When CuCrCl3 (R-3c) is calculated with GGA-PBE, the net magnetization is 0.80 μB/atom. We ran r²SCAN on orthorhombic Hg2Pd6PtTl (Cmmm) and found that its net magnetization is 0.00 μB/atom. When Mn2FeIrAs2 (P-4m2) is calculated with r²SCAN, the net magnetization is 0.81 μB/atom. We ran GGA-PBE on cubic Hf3N4 and found that its net magnetization is 0.00 μB/atom. We ran r²SCAN on monoclinic BaGaO5Ru (C2/c) and found that its net magnetization is 0.00 μB/atom. When orthorhombic AlBaZn (Pmma) is calculated with r2SCAN+rVV10, the net magnetization is 0.00 μB/atom. We ran r²SCAN on Li-aegirine (FeLiO6Si2) (C2/c) and found that its net magnetization is 0.00 μB/atom. We ran r²SCAN on rhombohedral Cd2Na6O7Rb4 (R-3) and found that its net magnetization is 0.00 μB/atom. We ran r²SCAN on monoclinic Mn3P2Ti (P2_1/m) (remark: the magnetic order is undecided) and found that its net magnetization is 0.00 μB/atom. When cubic F6InLiTl2 (Fm-3m) is calculated with r2SCAN+rVV10, the net magnetization is 0.00 μB/atom. When Ti3Pt3Al2 (Cmcm) is calculated with r²SCAN, the net magnetization is 0.21 μB/atom. When tetragonal BeO4SiSr (I-4) is calculated with r²SCAN, the net magnetization is 0.00 μB/atom. When tetragonal NiSc2Si6 (I4/mmm) is calculated with r²SCAN, the net magnetization is 0.00 μB/atom. We ran r2SCAN+U on Eu2CrTaO6 (Pn-3) and found that its net magnetization is 1.10 μB/atom. We ran r²SCAN on CsLiSi2 (Fd-3m) and found that its net magnetization is 0.00 μB/atom. When orthorhombic Au2BaS5Sn (C222_1) is calculated with r²SCAN, the net magnetization is 0.00 μB/atom. When tetragonal FOSc (I4_1md) is calculated with r²SCAN, the net magnetization is 0.00 μB/atom. We ran r²SCAN on tetragonal As2SiTi5 (I4/mcm) and found that its net magnetization is 0.00 μB/atom. We ran r2SCAN+U on monoclinic Al3CrO6 (C2/m) and found that its net magnetization is 0.00 μB/atom. When rhombohedral BrOY (R-3m) is calculated with rev-vdW-DF2, the net magnetization is 0.00 μB/atom. When Y3CoPd2Pb3 (P-62m) is calculated with r²SCAN, the net magnetization is 0.00 μB/atom. When monoclinic GeNaO5V (Cc) is calculated with r²SCAN, the net magnetization is 0.00 μB/atom. We ran r²SCAN on Li3Be2Ga2F13 (P3) and found that its net magnetization is 0.00 μB/atom. When tetragonal IrRhSn2Ta2 (I-42d) is calculated with r2SCAN+rVV10, the net magnetization is 0.00 μB/atom. We ran r2SCAN+rVV10 on RbSmTe2 (R-3m) (remark: 4f moments left out) and found that its net magnetization is 0.00 μB/atom. When monoclinic B2BeO4 (P2_1) is calculated with GGA-PBE, the net magnetization is 0.00 μB/atom. When tetragonal BiPd3 (I4/mmm) is calculated with r²SCAN, the net magnetization is 0.00 μB/atom. When orthorhombic BrCl2Sb (Pnma) is calculated with r2SCAN+D4, the net magnetization is 0.00 μB/atom. When tetragonal GeTi2VY (P4/nmm) is calculated with GGA-PBE, the net magnetization is 0.08 μB/atom. When Mn6Fe3Se10 (P2) is calculated with r²SCAN, the net magnetization is 0.21 μB/atom. When tetragonal Ga2Sc2Ta (I4_1/amd) is calculated with GGA-PBE, the net magnetization is 0.00 μB/atom. When CsNaBaBr4 (Pnma) is calculated with HSEsol, the net magnetization is 0.00 μB/atom.